First-principles data

Within harmonic transition-state theory on rev-vdW-DF2, scission of surface-bound SiH<sub>2</sub>OH into surface-bound SiH<sub>2</sub> and OH on Mo(321) (remark: this method missed its lab check on barriers) is found to have a log10 of the rate constant of the forward reaction in s⁻¹ at 200 °C of 8.3, a log10 of the rate constant of the forward reaction in s⁻¹ at 300 °C of 9.1, a log10 of the rate constant of the forward reaction in s⁻¹ at 400 °C of 9.6 and a log10(k<sub>rev</sub>/s⁻¹) at 300 °C, per site at unit coverages of 3.2. Within ωB97M-V//r2SCAN+rVV10, N2O adsorbed on a free monolayer of MoS2, with one top S in 16 missing (coverage 0.72 per nm², reacted: split into N2 (unbound) and O (on Mo), 1 N-O bond opened) (remark: not checked against measurements; other products may be lower) is found to have a reaction energy for chemisorption from the gas, with reaction at the surface (negative = exothermic) of -5.53 eV. H at an interstitial site adjacent to H at an interstitial site (H<sub>i</sub>–H<sub>i</sub>) in zircon-type ZrSiO<sub>4</sub> (charge 0, atom: O with 1 Si at 1.62 Å and 2 Zr at 2.23 to 2.29 Å, 1.9 Å from the defect) was studied in r2SCAN ΔSCF (remark: such values missed their lab check), where its binding-energy shift of the O 1s photoemission peak from its position in the defect-free material equals -0.37 eV, its initial-state O 1s binding-energy shift with respect to the pristine crystal equals -0.33 eV and its final-state term of the O 1s CLS (referenced to the defect-free bulk) equals -0.04 eV. Within RPBE//rev-vdW-DF2, scission of surface-bound Co(CO)<sub>3</sub> into surface-bound Co(CO)<sub>2</sub> and CO on Co(0001) (remark: a ligand is bound by another atom than usual; the program warned about an electronic state) is found to have a reaction barrier measured from the adsorbed reactant of 0.30 eV.